DFT results

Crystal & Space group & Theory & Volume [Å³/atom] \\
\hline
Ag$_{2}$CdGeSe$_{4}$ & #33 & r2SCAN & 26 \\